DFT results

1. amorphous indium-zinc oxide (2:1 In:Zn), O atom (bonded to 3 In and 1 Zn; 3.72 Å from the defect) at interstitial H (charge -1; as a hydroxyl; nearest metals In at 2.5 Å, In at 2.8 Å, In at 2.8 Å, In at 3.1 Å and In at 3.4 Å): HSE06 on r2SCAN geometries (remark: such values missed their lab check; a learned potential made the glass; metals trap two of the electrons, and in HSE06 such forms are almost never as stable as charge +1; includes a lasting rearrangement of the glass; the sign means little, as η is near 1) ¹⁷O QCC (C_Q) -2.52 MHz
2. gas-phase reaction [InF]2 → 2 InF: r2SCAN-D4//PBE0-D3(BJ) ΔH_diss(298 K) 141.0 kJ mol⁻¹
3. trimethylsilylated α-cristobalite SiO₂(101) with 2.4 OSiMe3 and 2.4 OH per nm², etch step (*O)Si(CH3)3 + HCl(g) → *OH + SiCl(CH3)3(g) (HCl breaking the last Si-O back bond), periodic surface cell, 1.63 nm² in area: ωB97M-V//r2SCAN+rVV10 (remark: r2SCAN+rVV10 missed its lab check on barriers) ΔE‡ relative to the adsorbed state 1.78 eV, apparent activation barrier relative to the separated reactants 1.33 eV, reverse barrier from the adsorbed products 1.74 eV
4. gaseous NbBr5⁻, doublet, anion of: niobium pentabromide: ωB97X-D3(BJ) Nb Hirshfeld charge 0.47 e, minimum Hirshfeld charge on a single Br atom -0.35 e, Hirshfeld charge of the most positive bromine atom -0.24 e, Hirshfeld spin on Nb 0.82, minimum Hirshfeld spin population on any Br atom 0.01, maximum Hirshfeld atomic spin population for Br 0.06
5. cubic ruthenium aluminide (Pm3̄m, No. 221), substitutional Ni on the Ru sublattice at an anti-phase boundary on (112), shift vector 1/2[111̄], laterally offset from the ideal fault structure: DFT (r2SCAN) (remark: not checked against measurements) ΔE_seg (site adjacent to the fault plane, nearest position, negative = segregation favored) 0.300 eV, minimum segregation energy among sites near the fault, negative if attractive 0.289 eV
6. bcc tantalum, diffusion of the Sn_Ta-v_Ta complex, path: the lowest for long-range travel: DFT-PBEsol (remark: a rival form or path lies close; this method missed its lab check) migration volume ΔV_m = ∂E_m/∂P 0.4 Å3, strain derivative of the migration barrier for biaxial strain in the (110) plane (tensile positive), minimum over orientations -69 meV/%, strain derivative of the migration barrier for biaxial strain in the (110) plane (tensile positive), maximum over orientations 43 meV/%, smallest signed change in migration barrier per unit tensile strain over all orientations, uniaxial stress along [100] -13 meV/%, maximum strain derivative of the migration barrier over orientations, uniaxial stress along [100] (tensile strain positive) 5 meV/%
7. a-In–Ga–Zn–O with cation ratio In:Ga:Zn = 4:2:3, Zn atom (neighbours O at 1.87, 1.90, 1.96 and 2.28 Å; nearest metal Zn at 3.01 Å; 2.19 Å from the defect) at an O vacancy (charge +2; the missing O was bonded to 1 In, 1 Ga and 1 Zn; nearest metals Zn at 2.2 Å, In at 2.2 Å, Ga at 2.3 Å, Zn at 3.3 Å and In at 3.4 Å): DFT (r2SCAN) (remark: such values missed their lab check; a learned potential made the glass) ⁶⁷Zn quadrupole coupling C_Q (eQV_zz/h) 42.1 MHz, asymmetry parameter η of the electric field gradient tensor 0.50
8. the (20-21)[1-210] symmetric tilt grain boundary in hcp Os: DFT (r2SCAN) (remark: this method missed its lab check) interfacial energy of the grain boundary 1.27 J m⁻², V_xs/A 0.13 Å